DFT results

Crystal  Symmetry  System  Theory  Result
cesium barium neptunium oxide Cs2BaNpO5  Immm, orthorhombic  237Np Mössbauer spectrum  DFT (r2SCAN)  neptunium isomer shift referenced to NpAl2 -62 mm/s
thallium neptunium tungsten oxide Tl2NpW3O12  R-3m, rhombohedral  237Np Mössbauer spectrum  DFT (r2SCAN)  neptunium isomer shift referenced to NpAl2 -11 mm/s
Na4NpSe5  I4/m  237Np Mössbauer spectrum  r2SCAN+rVV10  neptunium isomer shift referenced to NpAl2 -22 mm/s
HgIn2NpBr6  R3  237Np Mössbauer spectrum  DFT (r2SCAN)  neptunium isomer shift referenced to NpAl2 -1 mm/s
calcium neptunium vanadium oxide CaNpVO6  P2_1/c, monoclinic  237Np Mössbauer spectrum  DFT (r2SCAN)  neptunium isomer shift referenced to NpAl2 -24 mm/s
Na4Cr3NpS8  R-3m  237Np Mössbauer spectrum  DFT (r2SCAN)  neptunium isomer shift referenced to NpAl2 6 mm/s
Tl3InNp2S6  C2/m  237Np Mössbauer spectrum  r2SCAN+rVV10  neptunium isomer shift referenced to NpAl2 20 mm/s
barium cerium neptunium oxide Ba2CeNpO6  Fm-3m, cubic  237Np Mössbauer spectrum  DFT (r2SCAN)  neptunium isomer shift referenced to NpAl2 -14 mm/s; Np quadrupole coupling constant 0.00 mm/s
KMnNpSe3  P21/m  237Np Mössbauer spectrum  r2SCAN+rVV10  neptunium isomer shift referenced to NpAl2 21 mm/s
potassium lead neptunium chloride KPbNpCl6  P-31c, trigonal  237Np Mössbauer spectrum  DFT (r2SCAN)  neptunium isomer shift referenced to NpAl2 30 mm/s
rubidium sodium neptunium bromide Rb2NaNpBr6  P2_1/c, monoclinic  237Np Mössbauer spectrum  DFT (r2SCAN)  neptunium isomer shift referenced to NpAl2 29 mm/s
cesium lanthanum neptunium telluride Cs3La2NpTe6  C2/m, monoclinic  237Np Mössbauer spectrum  r2SCAN+rVV10  neptunium isomer shift referenced to NpAl2 26 mm/s
Li2NpF8  I4/mmm  237Np Mössbauer spectrum  DFT (r2SCAN)  neptunium isomer shift referenced to NpAl2 -59 mm/s
Cs2NpBr2Cl4  I4/mmm  237Np Mössbauer spectrum  DFT (r2SCAN)  neptunium isomer shift referenced to NpAl2 -5 mm/s
Np-Pt-In compound Np2Pt2In  P4/mbm, tetragonal  237Np Mössbauer spectrum  DFT (r2SCAN)  neptunium isomer shift referenced to NpAl2 2 mm/s
bismuth neptunium molybdenum oxide Bi2NpMoO8  C2/m, monoclinic  237Np Mössbauer spectrum  DFT (r2SCAN)  neptunium isomer shift referenced to NpAl2 -50 mm/s
aluminum neptunium fluoride AlNpF6  Fm-3m, cubic  237Np Mössbauer spectrum  DFT (r2SCAN)  neptunium isomer shift referenced to NpAl2 39 mm/s
potassium lithium neptunium bromide KLiNpBr6  P-31c, trigonal  237Np Mössbauer spectrum  DFT (r2SCAN)  neptunium isomer shift referenced to NpAl2 -2 mm/s
yttrium cadmium neptunium oxide YCd2NpO6  R3, rhombohedral  237Np Mössbauer spectrum  DFT (r2SCAN)  neptunium isomer shift referenced to NpAl2 -38 mm/s
potassium sodium neptunium sulfide K3NaNp2S6  C2/m, monoclinic  237Np Mössbauer spectrum  r2SCAN+rVV10  neptunium isomer shift referenced to NpAl2 -4 mm/s
lithium actinium neptunium sulfide LiAc2NpS5  Cmc2_1, orthorhombic  237Np Mössbauer spectrum  DFT (r2SCAN)  neptunium isomer shift referenced to NpAl2 22 mm/s
potassium thallium neptunium bromide KTl2NpBr6  P2_1/c, monoclinic  237Np Mössbauer spectrum  DFT (r2SCAN)  neptunium isomer shift referenced to NpAl2 29 mm/s
rubidium neptunium oxide Rb3NpO4  P2/c, monoclinic  237Np Mössbauer spectrum  DFT (r2SCAN)  neptunium isomer shift referenced to NpAl2 -31 mm/s
NpHICl  R3m  237Np Mössbauer spectrum  r2SCAN+rVV10  neptunium isomer shift referenced to NpAl2 29 mm/s